Calculated properties

Al vacancy near the SiO₂/Al₀.₂₅Ga₀.₇₅N interface, polar faces of Al₀.₂₅Ga₀.₇₅N, 3.9 Å deep in Al₀.₂₅Ga₀.₇₅N from interface 2, the N-polar (000-1) face of Al₀.₂₅Ga₀.₇₅N in contact with SiO₂, 4-fold N coordinated; HISS (remark: one site in one model; not converged with the cell's size; an unsure charge correction; the same calculation in HSE06 missed its lab check); ε(-2/-3) − E_VBM, Al₀.₂₅Ga₀.₇₅N 2.57 eV
V_N defect in the interface region of Al₂O₃ on Al₀.₂₅Ga₀.₇₅N(0001), Ga-face Al₀.₂₅Ga₀.₇₅N(0001)/Al₂O₃, interface no. 1, 4.0 Å on the Al₀.₂₅Ga₀.₇₅N side; TASK (remark: one site in one model; the same calculation in HSE06 missed its lab check); ε(+3/+1) − E_VBM, Al₀.₂₅Ga₀.₇₅N 0.00 eV; ε(+1/0) − E_VBM, Al₀.₂₅Ga₀.₇₅N 2.92 eV; ε(0/-1) − E_VBM, Al₀.₂₅Ga₀.₇₅N 3.18 eV
Si dangling bond (backed by three N) with the Si replaced by P, near the interface of Si₃N₄ on the polar faces of Al₀.₂₅Ga₀.₇₅N, interface 2 between Al₀.₂₅Ga₀.₇₅N (N face, (000-1)) and amorphous Si₃N₄, 1.0 Å into the Si₃N₄; HSE06 (remark: one site in one model; one charge is only metastable; the glass itself may hold the carrier; this method missed its lab check); ε(-1/-2) − E_VBM, Al₀.₂₅Ga₀.₇₅N 3.85 eV